Computed values

Crystal, Case, Functional, Remark, cut-off frequency below which phonon modes account for 50% of the lattice heat conduction [THz], Λ_ph at 50% cumulative κ_ph [nm]
4H-SiC, "nickel incorporated on the silicon sublattice, 4H structure, defects on Si(h) at 1 × 10²⁰ cm⁻³, charge -1, 3 unpaired spins, phonon scattering by carriers excluded, 300 K, BTE-RTA", r2SCAN + T-matrix and Boltzmann transport, this method missed its lab check on dopants that give free carriers; the defect's scattering is probably a little low; leaves out scattering by the defect's spin or reorientation, 2.7, 1300